DFT results

HISS gives an Al_Ga-V_Ga pair in gallium nitride (GaN) (net spin 3 μB at charge 0 and 2 μB at charge -1) (remark: the spin is unsure; such values missed their lab check) a relaxation energy (charge 0, from the geometry of charge -1) of 0.69 eV, a Huang Rhys factor (charge 0, from the geometry of charge -1) of 16, an effective phonon energy (charge 0, along the 0/-1 configuration coordinate) of 37 meV, a relaxation energy (charge -1, from the geometry of charge 0) of 0.72 eV, a Huang Rhys factor (charge -1, from the geometry of charge 0) of 16 and an effective phonon energy (charge -1, along the 0/-1 configuration coordinate) of 39 meV.

HSE06 gives a Ca_Hf-V_O pair in monoclinic hafnia (on the O site with 3 Hf neighbours at a mean 2.08 Å, net spin 0 μB at charge 0 and 1 μB at charge -1, in a metastable form at charge -1) (remark: such values missed their lab check) a relaxation energy (charge 0, from the geometry of charge -1) of 1.34 eV, a Huang Rhys factor (charge 0, from the geometry of charge -1) of 43, an effective phonon energy (charge 0, along the 0/-1 configuration coordinate) of 27 meV, a relaxation energy (charge -1, from the geometry of charge 0) of 1.34 eV, a Huang Rhys factor (charge -1, from the geometry of charge 0) of 40 and an effective phonon energy (charge -1, along the 0/-1 configuration coordinate) of 28 meV.

HSE06 predicts that a vanadium atom occupying an Y lattice site in cubic yttria (on the Y site with 6 O neighbours at a mean 2.28 Å, net spin 1 μB at charge +3 and 0 μB at charge +2) (remark: from an extrapolated curve; such values missed their lab check) has a relaxation energy (charge +3, from the geometry of charge +2) of 1.16 eV and a Huang Rhys factor (charge +3, from the geometry of charge +2) of 33.

HISS predicts that C on O's site next to a vacancy of O in β-Ga2O3 [C2/m] (on the O site with 4 Ga neighbours at a mean 2.01 Å and the O site with 3 Ga neighbours at a mean 1.87 Å, net spin 1 μB at charge -1 and 0 μB at charge -2, in a metastable form at charge -1) (remark: one charge is never the lowest (negative U); such values missed their lab check) has a relaxation energy (charge -1, from the geometry of charge -2) of 1.22 eV, a Huang Rhys factor (charge -1, from the geometry of charge -2) of 31, an effective phonon energy (charge -1, along the -1/-2 configuration coordinate) of 34 meV, a relaxation energy (charge -2, from the geometry of charge -1) of 1.42 eV, a Huang Rhys factor (charge -2, from the geometry of charge -1) of 29 and an effective phonon energy (charge -2, along the -1/-2 configuration coordinate) of 44 meV.

HSE06 predicts that Te_O in alpha-aluminum oxide [R-3c, rhombohedral] (net spin 1 μB at charge +3 and 0 μB at charge +2, in a metastable form at charge +3) (remark: one charge is never the lowest (negative U); such values missed their lab check) has a relaxation energy (charge +3, from the geometry of charge +2) of 1.24 eV, a Huang Rhys factor (charge +3, from the geometry of charge +2) of 26, an effective phonon energy (charge +3, along the +3/+2 configuration coordinate) of 38 meV, a relaxation energy (charge +2, from the geometry of charge +3) of 1.40 eV, a Huang Rhys factor (charge +2, from the geometry of charge +3) of 29 and an effective phonon energy (charge +2, along the +3/+2 configuration coordinate) of 40 meV.

HISS gives a B_Si-Cu_i pair in α-quartz silica (net spin 0 μB at charge 0 and 1 μB at charge -1) (remark: one charge is never the lowest (negative U); such values missed their lab check) a relaxation energy (charge 0, from the geometry of charge -1) of 3.25 eV, a Huang Rhys factor (charge 0, from the geometry of charge -1) of 84, an effective phonon energy (charge 0, along the 0/-1 configuration coordinate) of 36 meV, an effective phonon energy (charge -1, along the 0/-1 configuration coordinate) of 33 meV and an emission width at 0 K (hole capture at charge -1) of 0.76 eV.